When La5Os2O12 in C2/m is calculated with DFT (r2SCAN), the nearest neighbours (Os–O) is 1.98 Å and the nearest neighbours (La–O) is 2.40 Å.

When CrAsF in Pc, No. 7 is calculated with r²SCAN+rVV10, the nearest neighbours (Cr–F) is 1.93 Å, the nearest neighbours (As–As) is 2.48 Å and the nearest neighbours (Cr–As) is 2.49 Å.

We ran r²SCAN+rVV10 on Cs2MgNp2S6 in C2/m and found that its nearest neighbours (Mg–S) is 2.67 Å, its nearest neighbours (Np–S) is 2.70 Å and its nearest neighbours (Cs–S) is 3.47 Å.

We ran r²SCAN+U on MnNbVO6 in Cm and found that its nearest neighbours (V–O) is 1.66 Å, its nearest neighbours (Nb–O) is 1.82 Å and its nearest neighbours (Mn–O) is 2.07 Å.

We ran DFT (r2SCAN) on the Ca-La-Y compound Ca2La5Y in I4/mmm, No. 139 and found that its nearest neighbours (Ca–Ca) is 3.70 Å, its nearest neighbours (La–La) is 3.70 Å and its nearest neighbours (La–Y) is 3.70 Å.

When K2CrPu3O12 in Cm is calculated with r²SCAN+U, the nearest neighbours (Pu–O) is 1.87 Å, the nearest neighbours (Cr–O) is 1.94 Å and the nearest neighbours (K–O) is 2.69 Å.

We ran r²SCAN+rVV10 on K3SmHo2Te6 (potassium samarium holmium telluride) in C2/m, No. 12 and found that its nearest neighbours (Ho–Te) is 3.08 Å, its nearest neighbours (Sm–Te) is 3.13 Å and its nearest neighbours (K–Te) is 3.45 Å.

When KNa2HfF8 in P2/m is calculated with DFT (r2SCAN), the nearest neighbours (F–F) is 2.00 Å, the nearest neighbours (Hf–F) is 2.00 Å, the nearest neighbours (Na–F) is 2.23 Å and the nearest neighbours (K–F) is 2.64 Å.

We ran r²SCAN+rVV10 on C5H10ClN3 in P21/c and found that its nearest neighbours (H–N) is 1.03 Å, its nearest neighbours (C–H) is 1.08 Å, its nearest neighbours (C–N) is 1.33 Å, its nearest neighbours (C–C) is 1.37 Å and its nearest neighbours (H–Cl) is 2.13 Å.

When the Ta-Fe-In compound Ta3Fe8In in P3m1, No. 156 is calculated with DFT (r2SCAN), the nearest neighbours (Fe–Fe) is 2.40 Å, the nearest neighbours (Ta–Fe) is 2.79 Å and the nearest neighbours (Fe–In) is 2.86 Å.

When LiUBr5 (lithium uranium bromide) in C2/c, No. 15 is calculated with r²SCAN+U, the nearest neighbours (Li–Br) is 2.53 Å and the nearest neighbours (U–Br) is 2.75 Å.

We ran DFT (r2SCAN) on the Sr-Ga-Al compound SrGaAl in P4/nmm, No. 129 and found that its nearest neighbours (Ga–Al) is 2.71 Å and its nearest neighbours (Sr–Ga) is 3.24 Å.

We ran DFT (r2SCAN) on the Ti-Al-Sn compound Ti5AlSn2 in I4/mcm, No. 140 and found that its nearest neighbours (Al–Al) is 2.57 Å, its nearest neighbours (Ti–Ti) is 2.57 Å, its nearest neighbours (Ti–Al) is 2.76 Å and its nearest neighbours (Ti–Sn) is 2.78 Å.

We ran DFT (r2SCAN) on the Sr-Ir-In compound SrIr2In2 in P2_1/m, No. 11 and found that its nearest neighbours (Ir–Ir) is 2.53 Å, its nearest neighbours (Ir–In) is 2.68 Å and its nearest neighbours (Sr–Ir) is 3.07 Å.

When Ag2CuFeF7 (silver copper iron fluoride) in C2/c, No. 15 is calculated with r²SCAN+U, the nearest neighbours (Cu–F) is 1.90 Å, the nearest neighbours (Fe–F) is 1.91 Å and the nearest neighbours (Ag–F) is 2.32 Å.

We ran r²SCAN+rVV10 on NaPbScCl6 (sodium lead scandium chloride) in P-31c, No. 163 and found that its nearest neighbours (Sc–Cl) is 2.49 Å, its nearest neighbours (Na–Cl) is 2.82 Å and its nearest neighbours (Pb–Cl) is 2.88 Å.

When CaInIrO6 in P-31c is calculated with DFT (r2SCAN), the nearest neighbours (Ir–O) is 1.90 Å, the nearest neighbours (In–O) is 2.16 Å and the nearest neighbours (Ca–O) is 2.37 Å.

When the Mg-Zr-Bi compound MgZr6Bi2 in P-62m, No. 189 is calculated with DFT (r2SCAN), the nearest neighbours (Mg–Zr) is 2.77 Å and the nearest neighbours (Zr–Bi) is 3.01 Å.

When K2InSn2Cl7 (potassium indium tin chloride) in Imm2, No. 44 is calculated with r²SCAN+rVV10, the nearest neighbours (Sn–Cl) is 2.49 Å, the nearest neighbours (K–Cl) is 3.00 Å and the nearest neighbours (In–Cl) is 3.13 Å.

We ran DFT (r2SCAN) on ScZr3 in P63/mmc and found that its nearest neighbours (Sc–Zr) is 3.17 Å.

We ran DFT (r2SCAN) on Sc11In9Ga4 in Cmmm and found that its nearest neighbours (Sc–Ga) is 2.81 Å, its nearest neighbours (In–Ga) is 2.89 Å and its nearest neighbours (Sc–In) is 3.04 Å.

We ran r²SCAN+rVV10 on Ba6Pd2TlBr3 (barium palladium thallium bromide) in C2/m, No. 12 and found that its nearest neighbours (Ba–Pd) is 3.16 Å, its nearest neighbours (Ba–Tl) is 3.35 Å and its nearest neighbours (Ba–Br) is 3.37 Å.

When the Ca-Pd-Zn compound Ca2Pd2Zn in C2/c, No. 15 is calculated with DFT (r2SCAN), the nearest neighbours (Pd–Zn) is 2.56 Å and the nearest neighbours (Ca–Pd) is 3.00 Å.

When the Ti-Co-Pd compound Ti8CoPd3 in P4/mmm, No. 123 is calculated with DFT (r2SCAN), the nearest neighbours (Ti–Co) is 2.62 Å and the nearest neighbours (Ti–Pd) is 2.73 Å.

When CuGe13Si17P in Pm is calculated with DFT (r2SCAN), the nearest neighbours (Cu–P) is 2.22 Å, the nearest neighbours (Si–P) is 2.22 Å, the nearest neighbours (Cu–Si) is 2.27 Å, the nearest neighbours (Ge–P) is 2.31 Å, the nearest neighbours (Si–Si) is 2.34 Å and the nearest neighbours (Ge–Si) is 2.38 Å.

When Cr3Ir2N (chromium iridium nitride) in P4_132, No. 213 is calculated with DFT (r2SCAN), the nearest neighbours (Cr–N) is 2.07 Å and the nearest neighbours (Ir–Ir) is 2.47 Å.

When the Zr-Ir-Ga compound Zr2Ir3Ga9 in Cmcm, No. 63 is calculated with DFT (r2SCAN), the nearest neighbours (Ir–Ga) is 2.49 Å and the nearest neighbours (Zr–Ga) is 2.93 Å.

When Rb3Br2Cl in P-3m1, No. 164 is calculated with r²SCAN+rVV10, the nearest neighbours (Rb–Cl) is 3.30 Å and the nearest neighbours (Rb–Br) is 3.41 Å.

We ran DFT (r2SCAN) on the Pt-In-Sn compound Pt12In3Sn in P4/mmm, No. 123 and found that its nearest neighbours (Pt–In) is 2.83 Å, its nearest neighbours (Pt–Pt) is 2.84 Å and its nearest neighbours (Pt–Sn) is 2.84 Å.

We ran r²SCAN+rVV10 on the Nb-Be-Bi compound NbBeBi in Cmcm, No. 63 and found that its nearest neighbours (Be–Be) is 2.11 Å, its nearest neighbours (Nb–Be) is 2.50 Å and its nearest neighbours (Be–Bi) is 2.55 Å.

We ran r²SCAN+rVV10 on C15H17N5O2 in P-1 and found that its nearest neighbours (C–H) is 1.08 Å, its nearest neighbours (C–O) is 1.22 Å, its nearest neighbours (N–N) is 1.30 Å, its nearest neighbours (C–N) is 1.31 Å and its nearest neighbours (C–C) is 1.38 Å.

We ran DFT (r2SCAN) on Rb2AlTe3O12 in R-3m and found that its nearest neighbours (Te–O) is 1.87 Å, its nearest neighbours (Al–O) is 1.88 Å and its nearest neighbours (Rb–O) is 3.02 Å.